First-principles data

Q: What does DFT (r2SCAN) give for Mn2FeCoC4 (I-4, No. 82) (remark: doubtful: it includes the strain energy of another functional's geometry)?
A: The heat of formation is 0.52 eV atom⁻¹.

Q: What does hybrid DFT (HSE06) give for SnAu2SbBi2 (Cm, No. 8) (remark: doubtful: it relaxed to a cell whose proportions differ from the given one's by over 8%)?
A: The heat of formation is 0.00 eV atom⁻¹.